DFT results

1. Ca₂Au₇Sn [P-4m2, #115]: r²SCAN plasma energy ħω_p 4.37 eV, rms band velocity at the Fermi level 6.77 ×10⁵ m/s, bulk resistivity × electron mean free path 19.5 ×10⁻¹⁶ Ω m², minimum unscreened plasma frequency 4.18 eV, largest principal plasma frequency 4.46 eV, electrical resistivity times electron mean free path (ρ·λ) for transport along the best axis 19.4 ×10⁻¹⁶ Ω m²
2. La₅Ga₂Ge₅ [C2/m, #12]: r²SCAN plasma energy ħω_p 2.02 eV, rms band velocity at the Fermi level 2.88 ×10⁵ m/s, bulk resistivity × electron mean free path 37.6 ×10⁻¹⁶ Ω m², minimum unscreened plasma frequency 1.84 eV, largest principal plasma frequency 2.30 eV, electrical resistivity times electron mean free path (ρ·λ) for transport along the best axis 29.6 ×10⁻¹⁶ Ω m²
3. CaPd₄Ag₂ [I4/mmm, #139]: r²SCAN plasma energy ħω_p 4.15 eV, rms band velocity at the Fermi level 6.29 ×10⁵ m/s, bulk resistivity × electron mean free path 18.7 ×10⁻¹⁶ Ω m², minimum unscreened plasma frequency 3.87 eV, largest principal plasma frequency 4.67 eV, electrical resistivity times electron mean free path (ρ·λ) for transport along the best axis 14.6 ×10⁻¹⁶ Ω m²
4. BaMgGaGe₂ [I-4m2, #119]: r²SCAN plasma energy ħω_p 3.99 eV, rms band velocity at the Fermi level 6.13 ×10⁵ m/s, bulk resistivity × electron mean free path 20.8 ×10⁻¹⁶ Ω m², minimum unscreened plasma frequency 3.00 eV, largest principal plasma frequency 5.46 eV, electrical resistivity times electron mean free path (ρ·λ) for transport along the best axis 11.9 ×10⁻¹⁶ Ω m²